DFT results

* underdense amorphous InGaZnO₄ of density 4.75 g/cm³, O atom (bonded to 1 In and 2 Ga; 3.30 Å from the defect) at interstitial H (charge -1; as a hydroxyl; nearest metals Ga at 2.5 Å, Zn at 2.5 Å, Ga at 2.9 Å, Zn at 2.9 Å and Zn at 3.2 Å): HSE06 on r2SCAN geometries (remark: such values missed their lab check; a learned potential made the glass; metals trap two of the electrons, and in HSE06 such forms are almost never as stable as charge +1; includes a lasting rearrangement of the glass) ¹⁷O C_Q 6.43 MHz
* amorphous SiO₂ with 4.1 Si-CH₃ groups/nm², C atom (in C5H8O2; bonded to 3 H and C; one of 2 alike) of reacted acetylacetone (enol) (turned into C6H11O2 (with CH3 from the slab, on Si)), θ = 0.69 nm⁻²: r2SCAN+rVV10 (remark: one small patch, and a learned potential made the glass; other products may be lower) C–H bond length 1.09 Å, length of the C–C bond 1.50 Å, height h above the top non-H atom of the adsorbate-free slab 3.4 Å